DFT results

3C-silicon carbide, Gd substitutional on C (GdC), in the growth that favours it most, with chemical potentials relative to the elements of -1.19 eV for Gd and 0 eV for C by r2SCAN with HSE06 band edges (remark: a lower state may be missing; not converged with the cell's size; the guest's 4f shell is frozen; not checked against measurements) => formation energy E_f of the defect with charge +1 for a Fermi level at the top of the valence band 9.86 eV, formation energy E_f of the defect with charge 0 for a Fermi level at the top of the valence band 11.77 eV
monoclinic ZrO2 [P21/c], Zn on Zr's site, in the growth that favours it most, with chemical potentials relative to the elements of -2.18 eV for Zn and -9.04 eV for Zr by r2SCAN with HSE06 band edges (remark: not checked against measurements) => formation energy E_f of the defect with charge 0 for a Fermi level at the top of the valence band 3.64 eV, formation energy E_f of the defect with charge -2 for a Fermi level at the top of the valence band 6.18 eV, E_form (E_F at midgap) 0.98 eV
β-gallium oxide [C2/m], interstitial F (Fᵢ), in the growth that favours it most, with chemical potentials relative to the elements of -2.69 eV for F by r2SCAN with HSE06 band edges (remark: a lower state may be missing; not checked against measurements) => formation energy E_f of the defect with charge 0 for a Fermi level at the top of the valence band 3.44 eV, formation energy E_f of the defect with charge -1 for a Fermi level at the top of the valence band 4.97 eV, E_form (E_F at midgap) 2.88 eV
hafnon (hafnium silicate), Y substitutional on Si (YSi), in the growth that favours it most, with chemical potentials relative to the elements of -8.34 eV for Y and -7.1 eV for Si by r2SCAN with HSE06 band edges + a polaron self-interaction correction (remark: not converged with the cell's size; not checked against measurements) => formation energy E_f of the defect with charge 0 for a Fermi level at the top of the valence band 5.54 eV
beta-silicon nitride, Pt substitutional on Si (PtSi), with the pure elements as reservoirs by HSE (remark: a hybrid suits this metal reservoir poorly; not checked against measurements) => formation energy E_f of the defect with charge -3 for a Fermi level at the top of the valence band 17.82 eV, formation energy E_f of the defect with charge -4 for a Fermi level at the top of the valence band 22.17 eV
gallium antimonide, Hf substitutional on Ga (HfGa), in the growth that favours it most, with chemical potentials relative to the elements of -1.19 eV for Hf and -0.19 eV for Ga by r2SCAN+rVV10 with HSE06 band edges (remark: an unsure finite-size correction; not checked against measurements) => formation energy E_f of the defect with charge +1 for a Fermi level at the top of the valence band 2.03 eV, formation energy E_f of the defect with charge 0 for a Fermi level at the top of the valence band 2.77 eV, formation energy E_f of the defect with charge -1 for a Fermi level at the top of the valence band 3.60 eV, formation energy E_f of the defect with charge -3 for a Fermi level at the top of the valence band 5.94 eV, E_form (E_F at midgap) 2.47 eV
wurtzite beryllium oxide, interstitial Cu (Cuᵢ), in the growth that favours it most, with chemical potentials relative to the elements of 0 eV for Cu by r2SCAN with HSE06 band edges (remark: a lower state may be missing; an unsure finite-size correction; not checked against measurements) => formation energy E_f of the defect with charge +3 for a Fermi level at the top of the valence band 0.44 eV
cubic strontium titanate, Cr substitutional on Ti (CrTi), in the growth that favours it most, with chemical potentials relative to the elements of -3.37 eV for Cr and -7.14 eV for Ti by r2SCAN with HSE06 band edges (remark: not checked against measurements) => formation energy E_f of the defect with charge +2 for a Fermi level at the top of the valence band -2.22 eV, formation energy E_f of the defect with charge +1 for a Fermi level at the top of the valence band -1.22 eV, formation energy E_f of the defect with charge 0 for a Fermi level at the top of the valence band 0.07 eV, formation energy E_f of the defect with charge -1 for a Fermi level at the top of the valence band 1.70 eV
cubic yttrium oxide [Ia3̄], interstitial Ru (Ruᵢ), in the growth that favours it most, with chemical potentials relative to the elements of 0 eV for Ru by r2SCAN with HSE06 band edges (remark: a lower state may be missing; an unsure finite-size correction; not checked against measurements) => formation energy E_f of the defect with charge +5 for a Fermi level at the top of the valence band -4.76 eV, formation energy E_f of the defect with charge +4 for a Fermi level at the top of the valence band -4.54 eV, formation energy E_f of the defect with charge +3 for a Fermi level at the top of the valence band -3.92 eV
sinoite (disilicon dinitride oxide), Rh substitutional on Si (RhSi), in the growth that favours it most, with chemical potentials relative to the elements of -0.3 eV for Rh and -1.69 eV for Si by r2SCAN with HSE06 band edges (remark: not converged with the cell's size; an unsure finite-size correction; not checked against measurements) => formation energy E_f of the defect with charge -3 for a Fermi level at the top of the valence band 19.15 eV, formation energy E_f of the defect with charge -4 for a Fermi level at the top of the valence band 25.14 eV
ferroelectric orthorhombic hafnium oxide, Ta substitutional on Hf (TaHf), in the growth that favours it most, with chemical potentials relative to the elements of -0.09 eV for Ta and -2.76 eV for Hf by r2SCAN with HSE06 band edges (remark: not checked against measurements) => formation energy E_f of the defect with charge +1 for a Fermi level at the top of the valence band -3.80 eV, formation energy E_f of the defect with charge 0 for a Fermi level at the top of the valence band 0.81 eV, formation energy E_f of the defect with charge -1 for a Fermi level at the top of the valence band 5.75 eV, formation energy E_f of the defect with charge -2 for a Fermi level at the top of the valence band 11.03 eV, formation energy E_f of the defect with charge -3 for a Fermi level at the top of the valence band 16.18 eV, formation energy E_f of the defect with charge -4 for a Fermi level at the top of the valence band 21.70 eV
HfZrO4 [P21], Cu on Hf's site, an ordered alloy, in the growth that favours it most, with chemical potentials relative to the elements of -0.47 eV for Cu and -9.21 eV for Hf by r2SCAN with HSE06 band edges (remark: not checked against measurements) => formation energy E_f of the defect with charge +3 for a Fermi level at the top of the valence band 1.03 eV, formation energy E_f of the defect with charge +2 for a Fermi level at the top of the valence band 1.65 eV, formation energy E_f of the defect with charge +1 for a Fermi level at the top of the valence band 2.23 eV, formation energy E_f of the defect with charge 0 for a Fermi level at the top of the valence band 3.45 eV, formation energy E_f of the defect with charge -1 for a Fermi level at the top of the valence band 4.41 eV, formation energy E_f of the defect with charge -2 for a Fermi level at the top of the valence band 6.33 eV